Within r2SCAN meta-GGA, EuAsO2I (P21/m) is found to have a net magnetic moment μ of 1.40 μB per atom.

Within r2SCAN meta-GGA, MgRhIn4 (Pmma) is found to have a spectral width of the hyperbolic regime of 0.00 eV and a ⟨ε2^inter⟩ (800–2500 nm) of 41.

Zr2Pd9Au (P4/mmm) was studied in r2SCAN meta-GGA, where its electronic DOS at the Fermi energy equals 0.29 per eV per atom.

Rb3Dy3PaS8 (R-3m) was studied in r2SCAN+rVV10, where its dNN(Pa–S) equals 2.74 Å, its dNN(Dy–S) equals 2.75 Å and its dNN(Rb–S) equals 3.32 Å.

Within HSE06 hybrid DFT, C4H10Cl2S2Zn (P21/c) is found to have a calculated direct gap Eg^dir of 6.10 eV and a bandgap calculated with spin–orbit coupling (SOC) of 6.05 eV.

Within r2SCAN shifted to the HSE06 gap, K2TeF7 (C2/c) is found to have a RI (long-wavelength limit) of 1.58, an ε∞ of 2.50, a refractive index at 589 nm of 1.38, a birefringence in the long-wavelength limit of 0.063, a birefringence at 589 nm of 0.107 and a direct absorption onset at α = 1 μm⁻¹ of 1.70 eV.

CuAgAl2 (P4/mmm) was studied in r2SCAN meta-GGA, where its intensity reflection coefficient at 450 nm equals 68 %, its intensity reflection coefficient at 550 nm equals 72 %, its intensity reflection coefficient at 633 nm equals 77 % and its intensity reflection coefficient at 650 nm equals 77 %.

Within r2SCAN meta-GGA, Sc6Al2C (Fm-3m) is found to have a rigidity modulus of 57.5 GPa, a Young's modulus E of 138 GPa, a negative ratio of transverse to axial strain of 0.20, a crystallographic density Dx of 3.11 g cm⁻³, a modulus of hydrostatic compression of 78.1 GPa and a universal anisotropy index A^U of 0.35.

Within r2SCAN meta-GGA, Hf2MoZn (P4/mmm) is found to have a mean Hf Bader volume of 15.5 Å3, a mean Mo Bader volume of 22.4 Å3 and a mean Zn Bader volume of 18.3 Å3.

C12H9Cl3INO (P-1) was studied in r2SCAN+rVV10, where its dNN(H–N) equals 1.01 Å, its dNN(H–O) equals 1.01 Å, its dNN(C–H) equals 1.08 Å, its dNN(C–O) equals 1.34 Å, its closest C–C contact distance equals 1.38 Å and its dNN(C–Cl) equals 1.72 Å.

Within r2SCAN meta-GGA, B1 scandium monoselenide is found to have a rigidity modulus of 44.6 GPa, a Young's modulus E of 115 GPa, a negative ratio of transverse to axial strain of 0.28, a crystallographic density Dx of 5.06 g cm⁻³, a modulus of hydrostatic compression of 88.6 GPa and a universal anisotropy index A^U of 2.2.

Er2Al3Ge4 (Cmce) was studied in r2SCAN meta-GGA, where its optical dielectric constant (real part, 633 nm) equals 0.81 and its absorptive part ε2 of the complex permittivity for 633 nm light equals 36.